DFT results

Y2Sc2Sn2O in I4/mmm by r²SCAN → net spin moment 0.23 μ_B/atom
Al2 Co2 Mn1 Pt2 Ti1 in P-4m2, No. 115 by r²SCAN → net spin moment 0.88 μ_B/atom
Al1 Sb1 V6 in Amm2, No. 38 by r²SCAN → net spin moment 0.11 μ_B/atom
Fe2Pt in Fd-3m by r²SCAN → net spin moment 2.00 μ_B/atom